{"formula": "RaB2SnO6", "sg": "R-3", "case": "substitutional Pb on the Sn site, 1 in 7", "xc": "DFT-HSE06", "a-axis lattice constant [angstrom]": 5.077, "lattice parameter c [angstrom]": 18.12, "⟨d⟩ from the doped site to its 6 NNs [angstrom]": 2.140, "atomic volume change ΔΩ/Ω0 [%]": 0.818}
{"formula": "RbKAu2", "sg": "Amm2", "xc": "DFT-r2SCAN", "a-axis lattice constant [angstrom]": 4.820, "lattice constant b [angstrom]": 4.687, "lattice parameter c [angstrom]": 12.14, "density ρ [g/cc]": 6.278, "average nearest-neighbour interatomic distance [angstrom]": 3.169, "minimum distance between any two atoms [angstrom]": 2.899}
{"formula": "Cd2ZnSSe2", "sg": "P3m1", "case": "substitutional Hg on the Zn site, 1 in 4", "xc": "DFT-r2SCAN", "a-axis lattice constant [angstrom]": 4.192, "lattice parameter c [angstrom]": 10.29, "⟨d⟩ from the doped site to its 4 NNs [angstrom]": 2.649, "atomic volume change ΔΩ/Ω0 [%]": 2.106}
{"formula": "IrSn2", "sg": "Fm-3m", "case": "substitutional Ti on the Sn site, 1 in 16", "xc": "DFT-r2SCAN", "a-axis lattice constant [angstrom]": 6.340, "⟨d⟩ from the doped site to its 4 NNs [angstrom]": 2.656, "atomic volume change ΔΩ/Ω0 [%]": -1.034}